* AlOs (space group Pm3̄m), Al-rich by 0.2 at.%: PBEsol + transition-state theory with r2SCAN vibrations (remark: the same calculation in r2SCAN missed its lab check on diffusion in compounds; a lower path may exist) activation energy for net-transport (not tracer) diffusion of Os at 300 °C 3.66 eV, log10 of the mass-transport (non-tracer) diffusion coefficient of Os in cm²/s at 100 °C -52.9, log10 of the mass-transport (non-tracer) diffusion coefficient of Os in cm²/s at 300 °C -35.6, log10 of the mass-transport (non-tracer) diffusion coefficient of Os in cm²/s at 400 °C -30.9
* WN (space group Pm3̄m), Au in an interstitial position: r²SCAN net Bader charge of gold -0.29 e, atomic magnetic moment of gold 0.0 μB, relaxation volume ΔV_rel 15.1 Å3, shortest gold-nitrogen distance 2.05 angstrom, shortest gold-tungsten distance 2.53 angstrom
* interstitial O in amorphous In-Zn oxide (In:Zn = 2:1), at a site where it rests at charge 0 as a peroxide ion, with O bonded to In at 2.07 Å, In at 2.37 Å, and O bonded to Zn at 2.02 Å, In at 2.26 Å, In at 2.28 Å, Fermi level at the conduction band minimum, against ½O2: HISS (remark: a learned potential made the glass; not checked against measurements, and a related check on crystals missed; one site in one model; includes a lasting rearrangement of the glass) defect formation energy E^f[X^q] for q = -2 -1.41 eV
* LiAl₃ (space group Pm3̄m), Al self-interstitial, Al-Al dumbbell on the Al site, approximately along ⟨001⟩: PBEsol + dilute-defect thermodynamics (remark: not checked against measurements) effective formation energy at 300 °C in the stoichiometric crystal 2.56 eV, E_f^eff (300 °C, 0.2 at.% excess Al) 2.55 eV, E_f^eff (300 °C, 0.2 at.% excess Li) 2.58 eV